Compound	Symmetry	Case	Method	Remark	Result
Na₂CN₂ (100) surface	C2/m, monoclinic	11.8 Å film	HSE06	-	CBM depth below vacuum 1.4 eV
ScIn6GaN8	Pm	neutral N interstitial, 32-atom cell, from the pure elements	PBEsol	-	formation enthalpy 1.8 eV
Hf₂CrB₆ (10-10) surface	P6/mmm, hexagonal	18.4 Å film	HSE06	-	net spin moment 0.2 Bohr magnetons per atom
CoAl₃	P6₃/mmc, hexagonal	neutral missing cobalt atom, 32-atom cell, Al-rich	HSE06	doubtful: it includes the strain energy of another functional's geometry	formation enthalpy 1.5 eV
NbPdSi	P-62m	(10-10) surface, 9.2 Å film	HSE12s	-	work function 4.2 eV
Ca2PtAs2	-	(001) film, about 10 Å thick (on the ordered crystal's own axes), with P for the outermost As	HSE06	-	calculated band-gap energy 0.0 eV
SrMgInAl₂	Imm2, orthorhombic	calcium at the strontium position, 1 in 9	r²SCAN+SOC	-	substitution energy E_sub 0.3 eV
Fe₃Te₄	R-3, rhombohedral	phosphorus at the tellurium position (3-fold site), 1 in 16	PBEsol	-	density of electronic states g(E) within roughly 0.4 eV on either side of the Fermi level 0.762 states/eV per atom; spin polarization P close to the Fermi level 21.84 %; total spin magnetic moment of the cell 15.42 μ_B; max. atomic spin moment ms 1.589 μ_B
InSbSe3	-	Ti substituting for In in a sheet, 1 in 4	HISS	doubtful	CBM depth below vacuum 4.9 eV
Mg₅HfAu₆ (100) surface	C2/m, monoclinic	20.9 Å film	r²SCAN+SOC	-	density of electronic states g(E) within roughly 0.2 eV on either side of the Fermi level 0.362 states/eV per atom
Sc₂RhZn (110) surface	P4/mmm, tetragonal	9.1 Å film	PBEsol	-	surface formation energy 1.5 J m-2
Co3PdNi2	P4/mmm	(101) surface, 4.9 Å film	HISS	doubtful	work function 4.3 eV
ScBiSe₃ (100) surface	P2₁/m, monoclinic	13.0 Å film	r²SCAN	-	ionization energy 6.3 eV
Na₂TiTeO₆	R-3, rhombohedral	-	LDA	doubtful: it includes the strain energy of another functional's geometry	E_f -2.3 eV atom⁻¹
NaPSe₃ (100) surface	P-1, triclinic	17.6 Å film	SG4	-	CBM depth below vacuum 4.1 eV
NbSe2	P63/mmc	P substituting for Se (site 2 of 2), 1 in 32	BEEF-vdW	doubtful: it includes the strain energy of another functional's geometry	substitution energy E_sub 1.2 eV
CaGeSeO₆ (11-20) surface	P312, trigonal	7.3 Å film	PBEsol	-	ionization energy 7.2 eV
LaPt₄Zn	F-43m, cubic	neutral nitrogen interstitial defect, 24-atom cell, from the pure elements	PBEsol	-	formation enthalpy 1.8 eV
AgTlSnF₆	P312, trigonal	neutral lithium interstitial defect, 27-atom cell, from the pure elements	PBEsol	-	formation enthalpy -2.0 eV
La₄RuCu₂Au	Pmm2, orthorhombic	-	vdW-DF-cx	doubtful: it includes the strain energy of another functional's geometry	enthalpy of mixing ΔH_mix from the Pmm2 end members La₄RuCu₃ and La₄RuAu₃ 12.45 meV per atom
Hf₂SeSTe₂	C2/m, monoclinic	-	LDA	doubtful: it includes the strain energy of another functional's geometry	E_f -1.1 eV atom⁻¹
Ca₄Ga₂N	I4₁/amd, tetragonal	-	PBEsol	without LO-TO splitting	maximum zone-center phonon frequency (no LO-TO splitting) 404 cm-1
PuOsB₄	Cmmm, orthorhombic	-	LDA	not the ground state	density of electronic states g(E) within roughly 0.4 eV on either side of the Fermi level 0.891 states/eV per atom; spin polarization P close to the Fermi level 71.37 %; max. atomic spin moment ms 4.081 μ_B
La3RhIn3Si2	P31m	neutral Si vacancy, 27-atom cell	AM05	-	density of electronic states g(E) within roughly 0.4 eV on either side of the Fermi level 0.541 states/eV per atom
HfTeSe4	C2/m	sheet, 1 layer	HSE06+D3	-	cleavage energy 0.2 J m-2
FePt₂ (001) surface	I4₁/amd, tetragonal	11.5 Å film	LDA	doubtful	spin polarization P close to the Fermi level -35.43 %
TaTe₂	P-6m2, hexagonal	ultrathin sheet, 4 layers	HSE06+D3(BJ)	-	density of electronic states g(E) within roughly 0.2 eV on either side of the Fermi level 0.718 states/eV per atom
Mg5S4Se	I4/mmm	-	GW (G0W0@r²SCAN)	-	calculated maximum gap around the Fermi energy 4.105 eV; calculated energy of the lowest unoccupied state relative to the highest occupied state 4.105 eV
FeGa₂Al₆ (10-10) surface	P-62m, hexagonal	12.1 Å film	r²SCAN+SOC	-	work function 4.3 eV
Ga₂AlP₂Sb	Imm2, orthorhombic	-	PBEsol	-	GH 41.92 GPa; Young's modulus (Voigt–Reuss–Hill average) 105.2 GPa; VRH Poisson's ratio 0.255; empirical Vickers hardness estimate 6.330 GPa; vL (polycrystal) 5.470 km/s
HfTa₃C₄	I4/mmm, tetragonal	vanadium at the tantalum position (site 1 of 2), 1 in 12	r²SCAN+SOC	doubtful: it includes the strain energy of another functional's geometry	substitution energy E_sub 0.7 eV
BaZnTiSe₄ (100) surface	P4/nbm, tetragonal	16.3 Å film	BEEF-vdW	doubtful: it includes the strain energy of another functional's geometry	surface formation energy 0.2 J m-2